{"compound": "NiNb2S4Se2", "system": "sheet", "method": "BEEF-vdW", "work function Φ [eV]": 5.64}
{"compound": "beta-diniobium carbide", "system": "Cd replacing Nb (Cd_Nb), substituted fraction x = 1/18", "method": "r²SCAN", "ΔE_sub [eV]": 3.47}
{"compound": "Al6Co2Ni3Rh", "space_group": "Amm2", "system": "Ga replacing Co (Ga_Co) (site 2 of 2), substituted fraction x = 1/4", "method": "LDA", "N(E) within ~0.4 eV of EF [states/eV per atom]": 0.495, "spin polarization P close to the Fermi level [%]": -1.83, "net spin magnetic moment per cell [μB]": 0.930, "highest spin magnetic moment among all atomic sites [μB]": 0.296}
{"compound": "3R-niobium diselenide", "method": "r2SCAN+D3(BJ)", "lattice parameter a [Å]": 3.457, "lattice constant c [Å]": 19.15, "observed": "a = 3.45, c = 18.88 Å (3R, phase reported at Nb excess x about 0.11)"}
{"compound": "dititanium carbide", "space_group": "I4_1/amd", "system": "Zn replacing Ti (Zn_Ti), substituted fraction x = 1/16", "method": "PBEsol", "lattice parameter a [Å]": 6.035, "lattice constant c [Å]": 8.515, "average of the 3 shortest interatomic distances from the doping site [Å]": 2.208, "relative change in mean atomic volume [%]": -0.749}
{"compound": "Ti3Ru2Cu", "space_group": "P4/mmm", "system": "Mn substituting for Cu, 1 in 4", "method": "r²SCAN", "N(E) within ~0.4 eV of EF [states/eV per atom]": 0.567}
{"compound": "CuGaIrZn", "space_group": "I-4m2", "method": "r²SCAN", "N(E) within ~0.2 eV of EF [states/eV per atom]": 0.291, "average vF [10⁵ m/s]": 7.684}
{"compound": "CaSn2Te3", "space_group": "P-3m1", "system": "(11-20) face, 11.1 Å thick", "method": "PBEsol", "electron affinity [eV]": 3.78}
{"compound": "As5BrW3", "space_group": "Cm", "system": "two solute atoms far from each other", "method": "r²SCAN", "N(E) within ~0.4 eV of EF [states/eV per atom]": 0.464, "pair interaction energy E_int (negative values indicate attraction) [eV]": -0.381}
{"compound": "Ga4N3P", "system": "(11-20) film, about 8 Å thick (on the ordered crystal's own axes), with Sb for the outermost P", "method": "r²SCAN", "calculated electronic band gap [eV]": 0.76}
{"compound": "Ag2Al2STe3", "space_group": "C2", "system": "O substituting for S, 1 in 4", "method": "HSE06", "ΔE_sub [eV]": -1.84}
{"compound": "NbPd2Si2W", "space_group": "P2_1/m", "method": "r²SCAN", "shortest nearest-neighbor distance [Å]": 2.368}